Formula & Case & Method & Remark & Newly formed Ge-O bond length in the product [angstrom] \\
\hline
methylated a-SiO$_{2}$ slab modeling SiOCH, bearing 2.8 Si-CH$_{3}$ groups and 1.4 OH groups per nm² & reaction O-H* + GeCl4 → O-GeCl3* + HCl, 1.45 nm² cell & r²SCAN+rVV10 & one patch of a glass that a learned potential made; the slab may have a lower form & 1.73 \\